First-principles data

We ran LDA (VWN) on WIrO₄ [Cmmm, #65] and found that its density of states within about 0.2 eV of the Fermi level is 0.282 states/eV per atom.